DFT results

the (001) Fr$_2$HgF$_2$Cl$_2$ surface (I4/mmm) (8.0 Å thick layer) was studied in optPBE-vdW, where its CBM depth below vacuum equals 3.09 eV.

NbWS$_3$Te (Pmm2) was studied in HSEsol+SOC, where its electronic DOS in a window of about ±0.4 eV centered on the Fermi energy equals 0.273 states/eV per atom.

Neutral Au on the Zr site in Zr$_3$Rh$_2$AuAl$_3$ (P$\bar{6}$2m) (vs. pure elements, 27 atoms/cell) was studied in r²SCAN, where its ΔE$_f$ equals 1.82 eV.

SrMg$_2$Au (Cmcm) was studied in PBEsol, where its average volume per atom equals 25.4 Å³/atom.

The neutral H interstitial in Sr$_4$HfO$_6$ (R$\bar{3}$c) (supercell size: 44 atoms) was studied in PBEsol (remark: doubtful), where its net spin magnetic moment per cell equals 0.984 Bohr magnetons.

Substitutional P on the N site in FeRhCo$_2$N (P2/m) (site fraction 1/6) was studied in PBEsol, where its substitution energy equals 0.66 eV.

Within r²SCAN, a thin (001)-oriented layer of In$_2$HfO$_5$ (around 11 Å in thickness, indices relative to the ordered structure's axes) is found to have a CBM depth below vacuum of 3.74 eV.

Within PBEsol, the (100) AuCd-type NbPt surface (4.6 Å thick layer) is found to have a workfunction of 4.79 eV.

AgAuPdSn (P3m1) was studied in HSE06, where its computed band gap E$_g$ equals 0.00 eV.

Within r²SCAN, InGa$_3$As$_3$Sb (R3m) is found to have a lattice constant a of 4.157 angstrom and a lattice parameter c of 41.21 angstrom.

Within PBEsol, CoAgCu3 (I4mm) is found to have an electronic DOS in a window of about ±0.4 eV centered on the Fermi energy of 0.676 states/eV per atom, a spin polarisation in the vicinity of the Fermi level of -57.47 % and a max. atomic spin moment m$_s$ of 1.608 Bohr magnetons.

A neutral Ge monovacancy (site 3 of 15) in Ge$_{15}$C (P1) (supercell size: 32 atoms) was studied in HSE06, where its electronic DOS in a window of about ±0.4 eV centered on the Fermi energy equals 0.136 states/eV per atom.

Within BEEF-vdW, the (110) surface of CrPd4Au4 (I4/mmm) (11.9 Å film) (remark: not the ground state) is found to have a workfunction of 5.27 eV.

Within PET-OMat-S (machine-learned potential), the (001) Fe$_2$Ni surface (Cmcm) (3.4 Å thick layer) is found to have a surface energy σ of 2.31 J m-2.

Substitutional Ti on the Cr site in hexagonal Cr$_2$N (site fraction 1/18) was studied in SCAN, where its electronic DOS in a window of about ±0.4 eV centered on the Fermi energy equals 1.002 states/eV per atom.

Within HSE06, a (010) film of BaMgF4 (about 7 Å thick) is found to have a VBM depth below vacuum of 9.80 eV.

Within PBEsol, MnZn6Ga6 (C2/m) (remark: doubtful: the cell and its end members may not have kept one structure) is found to have an alloy formation enthalpy from the Im$\bar{3}$ parent compounds MnGa$_{12}$ and MnZn$_{12}$ of -3.047 meV atom⁻¹.

Substitutional Gd on the Y site in fergusonite YNbO$_4$ (C2/c) (site fraction 1/4) was studied in PBEsol, where its lattice constant a equals 7.014 angstrom, its lattice constant b equals 10.94 angstrom, its lattice parameter c equals 5.064 angstrom, its mean dopant–neighbour distance over the 8 closest atoms equals 2.367 angstrom and its relative change in mean atomic volume equals 0.732 %.

Substitutional P on the O site in SrZnO$_2$ (P3$_1$21) (site fraction 1/18) was studied in HSE06, where its computed E$_{gap}$ (HOMO-LUMO) equals 1.530 eV, its net spin magnetic moment per cell equals 1 Bohr magnetons and its max. atomic spin moment m$_s$ equals 0.404 Bohr magnetons.

Within PBEsol, Nb$_2$W$_2$CN$_3$ (P3m1) is found to have a single-crystal elastic constant C33 of 791.5 GPa, a single-crystal elastic constant C44 of 208.8 GPa and a Poisson's ratio (Voigt–Reuss–Hill average) of 0.243.

the (100) CsRbOsO$_4$ surface (I$\bar{4}$) (13.2 Å thick layer) was studied in PBEsol, where its CBM depth below vacuum equals 3.43 eV.

Substitutional Sr on the Ca site (next to 3 Ir and 10 Sn) in Ca$_2$RuIrSn$_4$ (Amm2) (site fraction 1/8) was studied in LDA, where its electronic DOS in a window of about ±0.4 eV centered on the Fermi energy equals 0.485 states/eV per atom.

Within PBEsol, a neutral Mg vacancy (next to 12 Mg) in Mg14MnBi (P-6m2) (32-atom cell, from the pure elements) (remark: doubtful) is found to have a ΔE$_f$ of 0.79 eV.

Rb$_2$MgZn$_2$Se$_4$ (C2/m) was studied in PBEsol, where its bulk elastic modulus equals 30 GPa.